Computed values

ωB97X-D3(BJ) gives gaseous ZrCl4(C2H4)⁻ (doublet, anion of: tetrachloro(ethylene)zirconium) a Hirshfeld charge on Zr of 0.45 e, a charge on each chlorine atom by Hirshfeld partitioning of -0.32 e, a Hirshfeld group charge of the ethene (C2H4) moiety of -0.19 e, a Hirshfeld spin on Zr of 0.34, a lowest spin population on an individual chlorine atom from Hirshfeld analysis of 0.01 and a highest chlorine atomic spin population (Hirshfeld) of 0.04.

ωB97X-D3(BJ) predicts that gaseous ZrCl2(OEt)⁻ (singlet, anion of: dichloro(ethoxo)zirconium) has a Hirshfeld charge on Zr of 0.03 e, a charge on each chlorine atom by Hirshfeld partitioning of -0.35 e and a net Hirshfeld charge on the ethoxide ligand of -0.31 e.

ωB97X-D3(BJ) predicts that gaseous ZrH2F2⁻ (doublet, anion of: difluorodihydridozirconium) has a Hirshfeld charge on Zr of 0.25 e, a charge on each hydrogen atom by Hirshfeld partitioning of -0.27 e, a charge on each fluorine atom by Hirshfeld partitioning of -0.36 e, a Hirshfeld spin on Zr of 0.91, a Hirshfeld spin population per H atom of 0.03 and a Hirshfeld spin population per F atom of 0.02.

ωB97X-D3(BJ) gives gaseous ZrCpCl3⁻ (doublet, anion of: trichloro(cyclopentadienyl)zirconium) a Hirshfeld charge on Zr of 0.37 e, a Hirshfeld partial charge on the cyclopentadienyl (Cp) ligand of -0.29 e, a charge on each chlorine atom by Hirshfeld partitioning of -0.36 e, a Hirshfeld spin on Zr of 0.67, a Hirshfeld spin population of the cyclopentadienyl (Cp) group of 0.18 and a Hirshfeld spin population per Cl atom of 0.05.